Computed values

aqueous conversion of [La(C6H6O7)(H2O)7]⁺ (capped square antiprismatic, singlet, ligand bound by 2 carboxyl O, protonated at alcohol O and carboxyl O) to [La(C6H6O7)(H2O)6]⁺ (dodecahedral, singlet, ligand bound by 2 carboxyl O, protonated at alcohol O and carboxyl O), balanced by liquid water; ligand, in any protonation state: citrate; LC-ωPBE-D3(BJ)/SMD//B3LYP-D4 with no outer waters (remark: not checked against measurements); standard Gibbs energy change (ΔG°, 25 °C) -20.5 kJ/mol
aqueous conversion of [Hf(H2P2O7)(OH)2(H2O)4] (capped trigonal prismatic, singlet, ligand bound by 1 phosphoryl O, protonated at phosphoryl O ×2) to [Hf(HP2O7)(OH)(H2O)3] (pentagonal bipyramidal, singlet, ligand bound by 3 phosphoryl O, protonated at phosphoryl O), balanced by liquid water; ligand, in any protonation state: pyrophosphate; PBE0-D3(BJ)/SMD//B3LYP-D4 with no outer waters (remark: not checked against measurements); standard Gibbs energy change (ΔG°, 25 °C) -12.1 kJ/mol
aqueous conversion of [Fe(C6H9N3O2)(OH)(H2O)3]²⁺ (octahedral, sextet, ligand bound by 1 carboxyl O and 1 ring N, protonated at amine N and ring N) to [Fe(C6H10N3O2)(OH)2(H2O)3]²⁺ (octahedral, sextet, ligand bound by 1 carboxyl O, protonated at amine N and ring N ×2), balanced by liquid water; ligand, in any protonation state: L-histidinate; r2SCAN-D4/SMD//B3LYP-D4 with no outer waters (remark: not checked against measurements); standard Gibbs energy change (ΔG°, 25 °C) -4.3 kJ/mol
aqueous conversion of [Ce(C2H3O2)(OH)(H2O)6]²⁺ (tricapped trigonal prismatic, singlet, ligand bound by 2 carboxyl O) to [Ce(C2H3O2)(OH)(H2O)5]²⁺ (dodecahedral, singlet, ligand bound by 2 carboxyl O), balanced by liquid water; ligand, in any protonation state: acetate; r2SCAN-D4/SMD//B3LYP-D4 with no outer waters (remark: not checked against measurements); standard Gibbs energy change (ΔG°, 25 °C) -1.7 kJ/mol
aqueous conversion of [WF(OH)4(H2O)]⁻ (octahedral, triplet) to [WOF(OH)2]⁻ (square planar, singlet), balanced by liquid water; r2SCAN-D4/SMD//B3LYP-D4 with no outer waters (remark: not checked against measurements); standard Gibbs energy change (ΔG°, 25 °C) -2.7 kJ/mol
aqueous conversion of [Pb(C2O4)2(H2O)]²⁻ (square pyramidal, singlet, ligand bound by 4 carboxyl O) to [Pb(C2O4)2]²⁻ (seesaw, singlet, ligand bound by 4 carboxyl O), balanced by liquid water; ligand, in any protonation state: oxalate; ωB97M-V/SMD//B3LYP-D4 with 12 explicit outer waters and a learned potential's vibrations (remark: not checked against measurements; unsure by about 10 kJ/mol); standard Gibbs energy change (ΔG°, 25 °C) 9.0 kJ/mol
the aqueous conversion of [Hf(C2H4NO2)(C2H5NO2)(OH)(H2O)3]²⁺ (pentagonal bipyramidal, singlet, ligand bound by 1 amine N and 2 carboxyl O, protonated at amine N) to [Hf(C2H5NO2)2(OH)2(H2O)2]²⁺ (pentagonal bipyramidal, singlet, ligand bound by 3 carboxyl O, protonated at amine N ×2), balanced by liquid water; ligand, in any protonation state: glycinate; ωB97M-V/SMD//B3LYP-D4 with no outer waters (remark: not checked against measurements); standard Gibbs energy change (ΔG°, 25 °C) -3.3 kJ/mol
aqueous conversion of [Pb(CH2N5)(OH)(H2O)3] (square pyramidal, singlet, ligand bound by 1 ring N) to [Pb(CH2N5)(OH)(H2O)4] (pentagonal pyramidal, singlet, ligand bound by 1 ring N), balanced by liquid water; ligand, in any protonation state: 5-aminotetrazolate; ωB97M-V/SMD//B3LYP-D4 with 12 explicit outer waters and a learned potential's vibrations (remark: not checked against measurements; unsure by about 10 kJ/mol); standard Gibbs energy change (ΔG°, 25 °C) 8.0 kJ/mol
the aqueous conversion of [Pb(C4H3O6)(H2O)]⁻ (distorted seesaw, singlet, ligand bound by 1 alcohol O, 1 alcohol OH and 1 carboxyl O, protonated at coordinated alcohol O) to [Pb(C4H4O6)(OH)]⁻ (trigonal pyramidal, singlet, ligand bound by 2 carboxyl O, protonated at alcohol O ×2), balanced by liquid water; ligand, in any protonation state: L-tartrate; r2SCAN-D4/SMD//B3LYP-D4 with no outer waters (remark: not checked against measurements); standard Gibbs energy change (ΔG°, 25 °C) 15.8 kJ/mol
aqueous conversion of [Ag(C3H2O4)2]³⁻ (linear, singlet, ligand bound by 2 carboxyl O) to [Ag(C3H2O4)2]³⁻ (T-shaped, singlet, ligand bound by 3 carboxyl O), ligand, in any protonation state: malonate; r2SCAN-D4/SMD//B3LYP-D4 with no outer waters (remark: not checked against measurements); standard Gibbs energy change (ΔG°, 25 °C) 1.7 kJ/mol
the aqueous conversion of [Sc(C4H5O6)(H2O)6]²⁺ (dodecahedral, singlet, ligand bound by 1 alcohol OH and 1 carboxyl O, protonated at alcohol O, carboxyl O and coordinated alcohol O) to [Sc(C4H5O6)(H2O)7]²⁺ (square antiprismatic, singlet, ligand bound by 1 carboxyl O, protonated at alcohol O ×2 and carboxyl O), balanced by liquid water; ligand, in any protonation state: L-tartrate; r2SCAN-D4/SMD//B3LYP-D4 with no outer waters (remark: not checked against measurements); standard Gibbs energy change (ΔG°, 25 °C) 3.6 kJ/mol
aqueous conversion of [Sr(C4H4O6)(H2O)6] (square antiprismatic, singlet, ligand bound by 2 carboxyl O, protonated at alcohol O ×2) to [Sr(C4H4O6)(H2O)6] (dodecahedral, singlet, ligand bound by 2 carboxyl O, protonated at alcohol O ×2), ligand, in any protonation state: L-tartrate; ωB97M-V/SMD//B3LYP-D4 with 12 explicit outer waters and a learned potential's vibrations (remark: not checked against measurements; unsure by about 10 kJ/mol); standard Gibbs energy change (ΔG°, 25 °C) 8.0 kJ/mol